DFT results

gas-phase reaction AlH2(EtCp) → AlH + cyclo[C(CH2CH3)CHCH2CHCH] | ωB97M(2)//PBE0-D3(BJ) (remark: the same calculation in ωB97M-V missed its lab check) | reaction enthalpy at 298 K 198.9 kJ/mol